Simulation summary

Within rev-vdW-DF2, BH2(a) → BH(a) + H(a) on the Mo(110) facet is found to have a B–H distance in the transition state, breaking bond of 1.79 Å, a ν‡ (magnitude of the imaginary frequency, fixed slab) of 706 1/cm, a q_Bader(ads) at the TS of -0.81 e and a change in forward activation energy on including zero-point energy of -0.08 eV.
Within rev-vdW-DF2, the elementary step BH3(ad) → BH2(ad) + H(ad) on acac-modified Ru(0001) (ligand density 2.5 nm⁻²) (1.59 nm² cell, acac: acetylacetonate) is found to have a B–H distance in the transition state, breaking bond of 2.21 Å, a ν‡ (magnitude of the imaginary frequency, fixed slab) of 291 1/cm, a q_Bader(ads) at the TS of -0.36 e and a change in forward activation energy on including zero-point energy of -0.09 eV.